Simulation summary

At the r2SCAN level, the V_Rb⁰ defect in RbK₃Na₂As₂ (space group P3m1, #156) (32-atom cell) shows an average nearest-neighbor outward relaxation at the defect site of -0.199 Å and a maximum atomic displacement in the host lattice of 0.573 Å.
According to r2SCAN, the NbMnAs(10-10) surface (space group P-62m, #189) (22.3 Å film) (remark: not the ground state; doubtful) has a vacuum work function of 4.06 eV.
According to r2SCAN+rVV10, the Ni_Ge defect in L12 Fe₃Ge (1 in 8) has a substitution energy E_sub of 0.62 eV.
At the OFR2 level, the ScPd₂AgGa₂(10-10) surface (space group P-3m1, #164) (7.6 Å film) (remark: doubtful: it includes the strain energy of another functional's geometry) shows an E_surf of 1.46 J m⁻².
According to HSE06, the V_Cu⁰ defect in Cu₂Cr₃SbS₈ (space group R-3m, #166) (28-atom cell, from the pure elements) (remark: doubtful: it includes the strain energy of another functional's geometry) has an E_f of 1.79 eV.
According to MEAM (force field), Fe₆Mn₂Co (space group R-3, #148) has a bulk modulus B of 164 GPa.
At the WC level, Mn2Al5Cd7 (space group C2) shows a net magnetization of 0.34 μB/atom.
According to HSEsol+SOC, the BaPt₃(11-20) surface (space group R-3m, #166) (4.5 Å film) (remark: doubtful) has a calculated direct gap E_g,dir of 0.436 eV.